Calculated properties

Pd-Ni compound Pd5Ni (space group P4/mmm), (101)-oriented surface, 10.6 Å film / PBEsol / workfunction: 4.9 eV